{"compound": "Al₃BC", "space_group": "Pnma, No. 62", "method": "G0W0@r2SCAN", "theoretical lowest direct energy gap at the G0W0 level including spin–orbit interaction [eV]": 1.41, "theoretical direct QP gap minus fundamental QP gap (G_0W_0, SOC included) [eV]": 0.30}
{"compound": "Zn₄Be₆Ge₃Si₇N₂₀", "space_group": "Pc, No. 7", "method": "HSE", "assured electron density-of-states effective mass (HSE06) [m_e]": 0.39, "smallest HSE06 direct gap between the first and second conduction bands near the band edge (up to 5 eV) [eV]": 0.15}
{"compound": "Na₂PbSn(SO₄)₃", "space_group": "P2₁3, No. 198", "method": "r²SCAN", "bulk modulus B [GPa]": 36}
{"compound": "LaTiGe₃(101̄0) surface", "space_group": "P6₃/mmc, No. 194", "method": "r²SCAN", "surface energy per unit area [J m⁻²]": 1.15}
{"compound": "ilmenite-type sodium niobate", "space_group": "R3̄, No. 148", "system": "H interstitial (Hᵢ)", "method": "derived from HSE06, and from the study of a defect (r2SCAN, against HSE06's band edges, with one trapped carrier's self-interaction removed), and from the study of a defect (r2SCAN, against HSE06's band edges)", "H⁺ formation energy at the hydrogen donor level [eV]": 1.77}
{"compound": "KHf₂₀Ta₆C₂₄Se₄(010) surface", "space_group": "P2/m, No. 10", "method": "learned potential, on a structure that it relaxed and DFT didn't", "E_ads(O) from an ML potential on its own relaxed geometry without DFT relaxation [eV]": -2.18}
{"compound": "Li₇Zn₄InSi₄S₁₆(011) surface", "space_group": "P2, No. 3", "method": "r²SCAN", "surface energy per unit area [J m⁻²]": 0.37}
{"compound": "cubic perovskite strontium zirconate", "method": "HSE", "theoretical lowest direct bandgap [eV]": 5.27}
{"compound": "Zr₂SiAsS₂(001) surface", "space_group": "P4̄m2, No. 115", "method": "r²SCAN", "workfunction [eV]": 4.60}
{"compound": "BaInI₃", "space_group": "Pnma, No. 62", "method": "an estimate of Ce³⁺'s light (r2SCAN+U ΔSCF and a learned potential's force constants, scaled to measurement)", "est. Ce(III) 5d-to-4f transition energy in emission [eV]": 3.01}
{"compound": "ScIn(BO₃)₂", "space_group": "R3̄, No. 148", "method": "r²SCAN", "atomic volume [Å^3/atom]": 10.2}
{"compound": "Zr₃AlSi₅", "space_group": "Cmcm, No. 63", "method": "r²SCAN", "bulk modulus B [GPa]": 127}
{"compound": "NiAs-type CoSb", "space_group": "P63/mmc", "system": "(20-21) surface, slab: large", "method": "r²SCAN", "DFT-r2SCAN adsorption energy of atomic hydrogen [eV]": -0.52, "DFT-r2SCAN adsorption energy of atomic sulfur [eV]": -0.85, "difference in adsorption energies (H minus S) at the r²SCAN level [eV]": 0.32}
{"compound": "Ba₂₄Ca₂₄Mg₂₃Si₃P₄₆", "space_group": "Cm, No. 8", "method": "LAK", "atomic volume [Å^3/atom]": 26.9}
{"compound": "Nb₅Te(010) surface", "space_group": "Cmmm, No. 65", "method": "r²SCAN", "remark": "on the Nb side of (010), next to Nb", "energy barrier for H₂O dissociation from the molecularly adsorbed state (r²SCAN) [eV]": 0.13, "adsorption energy ΔE_ads of H₂O dissociated into neighboring fragments, calculated with r2SCAN [eV]": -3.03, "H₂O dissociation TS energy (r2SCAN) [eV]": -0.56}
{"compound": "TlY₂Pa₃O₁₂", "space_group": "P3̄m1, No. 164", "method": "r²SCAN", "remark": "the crystal is unstable", "reaction energy for O₂ evolution [eV per molecule]": 0.81}
{"compound": "Er6PtCl10", "space_group": "P-1", "method": "r2SCAN+rVV10", "remark": "4f levels left out", "theoretical band gap [eV]": 0.81}
{"compound": "MnCo₃B₂(100) surface", "space_group": "Fmm2, No. 42", "method": "r²SCAN", "workfunction [eV]": 5.05}
{"compound": "Mg3MnNi5", "space_group": "P-3m1", "method": "r²SCAN", "atomic volume [Å^3/atom]": 13.4}
{"compound": "tuite (tricalcium phosphate)", "method": "HSE", "enthalpy of formation [eV/atom]": -2.98, "measured": "Ca3(PO4)2 (trigonal, R3c): formation enthalpy -4125 kJ/mol"}
{"compound": "GeSiB₆", "space_group": "Imma, No. 74", "method": "DD-RSH-CAM with spin-orbit coupling", "theoretical band gap [eV]": 2.22}
{"compound": "Sb₂AsS₂(201̄) surface", "space_group": "C2/m, No. 12", "method": "r2SCAN+rVV10", "depth of the conduction band minimum below the vacuum level in semilocal DFT [eV]": 4.02, "ionization energy (IE) calculated with a semilocal XC functional [eV]": 4.15}
{"compound": "Cs₂Ba₄CuZn₄Ge₄Si₂₅(110) surface", "space_group": "I4̄, No. 82", "method": "r²SCAN", "surface energy per unit area [J m⁻²]": 0.94}
{"compound": "RbAl6O2N5", "space_group": "P-4m2", "method": "r2SCAN+rVV10", "shear elastic modulus [GPa]": 84, "elastic modulus (E) [GPa]": 214}